Simulation summary

| Formula | Case | Functional | Remark | Result |
|---|---|---|---|---|
| amorphous SiO₂ with one OH group per six Si atoms (Si₃₆O₇₅H₆ model) | one triplet O2 molecule, at one cell's bottleneck, centred 0.63 Å from the nearest atom of the undisturbed glass, closest contact O to H 1.97 Å, at the transition state | r²SCAN+rVV10 | the glass is a bond-switching model; the search can miss sites where the gas takes an electron or reacts | harmonic wavenumber ν̃ of the highest-frequency guest mode in a rigid glass matrix 1630 1/cm; 2nd highest harmonic frequency of the guest (host atoms fixed) 220 1/cm; 3rd highest harmonic frequency from the guest-only partial Hessian 190 1/cm; guest harm. vib. freq. (4th highest, glass fixed) 80 1/cm; guest harm. vib. freq. (5th highest, glass fixed) 60 1/cm |
| organosilicate glass (SiCOH) with CH2 as a quarter of its bridges (modelled as Si32C16O48H32) | one He atom, at one cell's lowest site, centred 2.35 Å from the nearest atom of the undisturbed glass, closest contact He to H 2.42 Å, at rest | r²SCAN+rVV10 | the glass is a bond-switching model | harmonic wavenumber ν̃ of the highest-frequency guest mode in a rigid glass matrix 180 1/cm; 2nd highest harmonic frequency of the guest (host atoms fixed) 110 1/cm; 3rd highest harmonic frequency from the guest-only partial Hessian 80 1/cm |
| densified vitreous SiO₂ | one NH3 molecule, at one cell's lowest site, centred 2.07 Å from the nearest atom of the undisturbed glass, closest contact H to O 1.91 Å, at rest | r²SCAN+rVV10 | the glass is a bond-switching model | harmonic wavenumber ν̃ of the highest-frequency guest mode in a rigid glass matrix 3500 1/cm; 2nd highest harmonic frequency of the guest (host atoms fixed) 3370 1/cm; 3rd highest harmonic frequency from the guest-only partial Hessian 3300 1/cm; guest harm. vib. freq. (4th highest, glass fixed) 1630 1/cm; guest harm. vib. freq. (5th highest, glass fixed) 1620 1/cm; guest harm. vib. freq. (6th highest, glass fixed) 1350 1/cm |
| fluorinated silicate glass (SiOF) containing 7 at.% F (Si₃₆F₈O₆₈ cell) | one H2O molecule, at one cell's lowest site, centred 2.54 Å from the nearest atom of the undisturbed glass, closest contact H to F 2.00 Å, at rest | r²SCAN+rVV10 | the glass is a bond-switching model | guest harm. vib. freq. (7th highest, glass fixed) 210 1/cm; guest harm. vib. freq. (8th highest, glass fixed) 130 1/cm; guest harm. vib. freq. (9th highest, glass fixed) 100 1/cm |
| hydrogenated amorphous silicon, with 10% H (modelled as H12Si108) | one HCl molecule, at one cell's bottleneck, in a ring of 11 Si atoms, centred 1.25 Å from the nearest atom of the undisturbed glass, closest contact H to H 1.99 Å, at the transition state | r²SCAN+rVV10 | a learned potential made the glass; for the intact gas, which may also react with the glass | harmonic wavenumber ν̃ of the highest-frequency guest mode in a rigid glass matrix 2470 1/cm; 2nd highest harmonic frequency of the guest (host atoms fixed) 550 1/cm; 3rd highest harmonic frequency from the guest-only partial Hessian 390 1/cm; guest harm. vib. freq. (4th highest, glass fixed) 280 1/cm; guest harm. vib. freq. (5th highest, glass fixed) 160 1/cm |
| SiOCN (amorphous, 11 at% H, model formula Si₄₀O₄₀N₁₈C₁₀H₁₄) | one Ar atom, at one cell's lowest site, centred 2.78 Å from the nearest atom of the undisturbed glass, closest contact Ar to H 2.78 Å, at rest | r²SCAN+rVV10 | the glass is a bond-switching model | harmonic wavenumber ν̃ of the highest-frequency guest mode in a rigid glass matrix 70 1/cm; 2nd highest harmonic frequency of the guest (host atoms fixed) 40 1/cm; 3rd highest harmonic frequency from the guest-only partial Hessian 30 1/cm |
| hydrogenated amorphous silicon carbonitride (SiCN:H) with 21% H (modelled as Si46N32C26H28) | one triplet O2 molecule, at one cell's lowest site, centred 2.18 Å from the nearest atom of the undisturbed glass, closest contact O to H 2.04 Å, at rest | r²SCAN+rVV10 | the glass is a bond-switching model; the search can miss sites where the gas takes an electron or reacts; for the intact gas, which may also react with the glass; the gas is partly an ion, which semilocal DFT favours; some of the gas's spin passes to the glass; another electronic state may be lower | harmonic wavenumber ν̃ of the highest-frequency guest mode in a rigid glass matrix 1190 1/cm; 2nd highest harmonic frequency of the guest (host atoms fixed) 150 1/cm; 3rd highest harmonic frequency from the guest-only partial Hessian 100 1/cm; guest harm. vib. freq. (4th highest, glass fixed) 90 1/cm; guest harm. vib. freq. (5th highest, glass fixed) 80 1/cm; guest harm. vib. freq. (6th highest, glass fixed) 60 1/cm |
| vitreous HfSiO₄ | one Kr atom, at one cell's lowest site, centred 3.32 Å from the nearest atom of the undisturbed glass, closest contact Kr to O 3.38 Å, at rest | r²SCAN+rVV10 | a learned potential made the glass | harmonic wavenumber ν̃ of the highest-frequency guest mode in a rigid glass matrix 60 1/cm; 2nd highest harmonic frequency of the guest (host atoms fixed) 50 1/cm; 3rd highest harmonic frequency from the guest-only partial Hessian 30 1/cm |
| amorphous SiC:H dielectric whose H atomic fraction is 42% (represented by Si₄₀C₄₄H₆₀) | one CO2 molecule, at one cell's lowest site, centred 2.49 Å from the nearest atom of the undisturbed glass, closest contact O to H 2.32 Å, at rest | r²SCAN+rVV10 | the glass is a bond-switching model; for the intact gas, which may also react with the glass | harmonic wavenumber ν̃ of the highest-frequency guest mode in a rigid glass matrix 2400 1/cm; 2nd highest harmonic frequency of the guest (host atoms fixed) 1350 1/cm; 3rd highest harmonic frequency from the guest-only partial Hessian 620 1/cm; guest harm. vib. freq. (4th highest, glass fixed) 610 1/cm; guest harm. vib. freq. (5th highest, glass fixed) 140 1/cm; guest harm. vib. freq. (6th highest, glass fixed) 120 1/cm |
| amorphous SiBCN with 8% H (modelled as Si28B24N54C8H10) | one NH3 molecule, at one cell's lowest site, centred 2.24 Å from the nearest atom of the undisturbed glass, closest contact N to Si 2.05 Å, at rest | r²SCAN+rVV10 | the glass is a bond-switching model; for the intact gas, which may also react with the glass | guest harm. vib. freq. (7th highest, glass fixed) 760 1/cm; guest harm. vib. freq. (8th highest, glass fixed) 730 1/cm; guest harm. vib. freq. (9th highest, glass fixed) 330 1/cm; guest harm. vib. freq. (10th highest, glass fixed) 320 1/cm; guest harm. vib. freq. (11th highest, glass fixed) 270 1/cm; guest harm. vib. freq. (12th highest, glass fixed) 190 1/cm |
| vitreous Si₄O₅N₂ | one N2 molecule, at one cell's lowest site, centred 3.17 Å from the nearest atom of the undisturbed glass, closest contact N to O 3.05 Å, at rest | r²SCAN+rVV10 | a learned potential made the glass | harmonic wavenumber ν̃ of the highest-frequency guest mode in a rigid glass matrix 2490 1/cm; 2nd highest harmonic frequency of the guest (host atoms fixed) 120 1/cm; 3rd highest harmonic frequency from the guest-only partial Hessian 110 1/cm; guest harm. vib. freq. (4th highest, glass fixed) 90 1/cm; guest harm. vib. freq. (5th highest, glass fixed) 80 1/cm; guest harm. vib. freq. (6th highest, glass fixed) 50 1/cm |
| organosilicate glass (SiCOH) with one methyl group to three Si (modelled as Si30C10O55H30) | one H2O molecule, at one cell's lowest site, centred 2.68 Å from the nearest atom of the undisturbed glass, closest contact H to O 2.14 Å, at rest | r²SCAN+rVV10 | the glass is a bond-switching model | guest harm. vib. freq. (7th highest, glass fixed) 110 1/cm; guest harm. vib. freq. (8th highest, glass fixed) 90 1/cm; guest harm. vib. freq. (9th highest, glass fixed) 60 1/cm |
| amorphous Ta2O5 | one H2O molecule, at one cell's bottleneck, in a ring of 5 Ta and 5 O atoms, centred 1.7 Å from the nearest atom of the undisturbed glass, closest contact H to O 1.77 Å, at the transition state | r²SCAN+rVV10 | a learned potential made the glass; for the intact gas, which may also react with the glass; a lower path may be missing | guest harm. vib. freq. (7th highest, glass fixed) 420 1/cm; guest harm. vib. freq. (8th highest, glass fixed) 360 1/cm |
| hydrogenated amorphous carbon with 36 atomic percent hydrogen (simulated as C₉₆H₅₄) | one CH4 molecule, at one cell's lowest site, centred 2.79 Å from the nearest atom of the undisturbed glass, closest contact H to H 2.20 Å, at rest | r²SCAN+rVV10 | the glass is a bond-switching model | guest harm. vib. freq. (7th highest, glass fixed) 1310 1/cm; guest harm. vib. freq. (8th highest, glass fixed) 1310 1/cm; guest harm. vib. freq. (9th highest, glass fixed) 1300 1/cm; guest harm. vib. freq. (10th highest, glass fixed) 240 1/cm; guest harm. vib. freq. (11th highest, glass fixed) 210 1/cm; guest harm. vib. freq. (12th highest, glass fixed) 130 1/cm |
| Si₂₇C₁₈O₄₅H₅₄ model of organosilicate glass (SiCOH) with a methyl-to-silicon ratio of 2:3 | one HF molecule, at one cell's lowest site, centred 2.37 Å from the nearest atom of the undisturbed glass, closest contact H to O 1.61 Å, at rest | r²SCAN+rVV10 | the glass is a bond-switching model | harmonic wavenumber ν̃ of the highest-frequency guest mode in a rigid glass matrix 3360 1/cm; 2nd highest harmonic frequency of the guest (host atoms fixed) 870 1/cm; 3rd highest harmonic frequency from the guest-only partial Hessian 720 1/cm; guest harm. vib. freq. (4th highest, glass fixed) 200 1/cm; guest harm. vib. freq. (5th highest, glass fixed) 100 1/cm; guest harm. vib. freq. (6th highest, glass fixed) 40 1/cm |
| phosphosilicate glass (PSG) with P:Si = 1:8 (Si₃₂P₄O₇₄ model) | one H2O molecule, at one cell's lowest site, centred 1.96 Å from the nearest atom of the undisturbed glass, closest contact H to O 1.63 Å, at rest | r²SCAN+rVV10 | the glass is a bond-switching model | harmonic wavenumber ν̃ of the highest-frequency guest mode in a rigid glass matrix 3700 1/cm; 2nd highest harmonic frequency of the guest (host atoms fixed) 2980 1/cm; 3rd highest harmonic frequency from the guest-only partial Hessian 1570 1/cm; guest harm. vib. freq. (4th highest, glass fixed) 1050 1/cm; guest harm. vib. freq. (5th highest, glass fixed) 770 1/cm; guest harm. vib. freq. (6th highest, glass fixed) 540 1/cm |
| hydrogen-free a-SiOC containing 9 at.% carbon (Si₄₂C₁₀O₆₄ cell) | one CH4 molecule, at one cell's bottleneck, in a ring of 12 Si, 1 C and 11 O atoms, centred 2.7 Å from the nearest atom of the undisturbed glass, closest contact H to O 2.16 Å, at the transition state | r²SCAN+rVV10 | the glass is a bond-switching model | guest harm. vib. freq. (7th highest, glass fixed) 1340 1/cm; guest harm. vib. freq. (8th highest, glass fixed) 1320 1/cm; guest harm. vib. freq. (9th highest, glass fixed) 1300 1/cm; guest harm. vib. freq. (10th highest, glass fixed) 390 1/cm; guest harm. vib. freq. (11th highest, glass fixed) 250 1/cm; guest harm. vib. freq. (12th highest, glass fixed) 190 1/cm |
| amorphous HfO2 | one Ne atom, at one cell's bottleneck, centred 1.31 Å from the nearest atom of the undisturbed glass, closest contact Ne to O 2.22 Å, at the transition state | r²SCAN+rVV10 | a learned potential made the glass; bonds of the glass change; the gas only turns or shifts at the saddle; a lower path may be missing | harmonic wavenumber ν̃ of the highest-frequency guest mode in a rigid glass matrix 330 1/cm; 2nd highest harmonic frequency of the guest (host atoms fixed) 290 1/cm |
| methylated silica glass (SiCOH) with equal numbers of methyl groups and Si atoms (simulation cell Si₂₂C₂₂O₃₃H₆₆) | one CH4 molecule, at one cell's bottleneck, centred 2.01 Å from the nearest atom of the undisturbed glass, closest contact H to H 2.11 Å, at the transition state | r²SCAN+rVV10 | the glass is a bond-switching model; what the saddle joins is unconfirmed; a lower path may be missing; the top is approximate, as no saddle converged | guest harm. vib. freq. (13th highest, glass fixed) 150 1/cm; guest harm. vib. freq. (14th highest, glass fixed) 120 1/cm |
| B- and P-doped silica glass with B:P:Si = 3:2:14 (simulated as Si₂₈B₆P₄O₇₅) | one CO2 molecule, at one cell's bottleneck, in a ring of 5 Si, 3 B, 1 P and 9 O atoms, centred 1.69 Å from the nearest atom of the undisturbed glass, closest contact C to O 2.37 Å, at the transition state | r²SCAN+rVV10 | the glass is a bond-switching model | guest harm. vib. freq. (7th highest, glass fixed) 210 1/cm; guest harm. vib. freq. (8th highest, glass fixed) 150 1/cm |
| amorphous Nb2O5 | one Ar atom, at one cell's bottleneck, in a ring of 6 Nb and 6 O atoms, centred 2.04 Å from the nearest atom of the undisturbed glass, closest contact Ar to O 2.71 Å, at the transition state | r²SCAN+rVV10 | a learned potential made the glass; bonds of the glass change | harmonic wavenumber ν̃ of the highest-frequency guest mode in a rigid glass matrix 220 1/cm; 2nd highest harmonic frequency of the guest (host atoms fixed) 200 1/cm |
| amorphous sp²-bonded BN | one He atom, at one cell's bottleneck, in a ring of 8 B and 8 N atoms, centred 2.03 Å from the nearest atom of the undisturbed glass, closest contact He to B 2.17 Å, at the transition state | r²SCAN+rVV10 | the glass is a bond-switching model | harmonic wavenumber ν̃ of the highest-frequency guest mode in a rigid glass matrix 550 1/cm; 2nd highest harmonic frequency of the guest (host atoms fixed) 250 1/cm |
| a-SiCN:H (39 at.% H, Si₃₆N₂₂C₂₈H₅₄) | one CO2 molecule, at one cell's lowest site, centred 2.13 Å from the nearest atom of the undisturbed glass, closest contact C to H 2.25 Å, at rest | r²SCAN+rVV10 | the glass is a bond-switching model; for the intact gas, which may also react with the glass | harmonic wavenumber ν̃ of the highest-frequency guest mode in a rigid glass matrix 2400 1/cm; 2nd highest harmonic frequency of the guest (host atoms fixed) 1350 1/cm; 3rd highest harmonic frequency from the guest-only partial Hessian 620 1/cm; guest harm. vib. freq. (4th highest, glass fixed) 600 1/cm; guest harm. vib. freq. (5th highest, glass fixed) 160 1/cm; guest harm. vib. freq. (6th highest, glass fixed) 140 1/cm |
| vitreous Si₃N₄ | one Ar atom, at one cell's bottleneck, in a ring of 6 Si and 6 N atoms, centred 1.3 Å from the nearest atom of the undisturbed glass, closest contact Ar to Si 2.24 Å, at the transition state | r²SCAN+rVV10 | a learned potential made the glass; bonds of the glass change; a lower path may be missing | harmonic wavenumber ν̃ of the highest-frequency guest mode in a rigid glass matrix 420 1/cm; 2nd highest harmonic frequency of the guest (host atoms fixed) 320 1/cm |
| vitreous Si₂N₂O | one Ne atom, at one cell's bottleneck, in a ring of 7 Si, 6 N and 1 O atoms, centred 1.86 Å from the nearest atom of the undisturbed glass, closest contact Ne to O 2.14 Å, at the transition state | r²SCAN+rVV10 | a learned potential made the glass | harmonic wavenumber ν̃ of the highest-frequency guest mode in a rigid glass matrix 450 1/cm; 2nd highest harmonic frequency of the guest (host atoms fixed) 280 1/cm |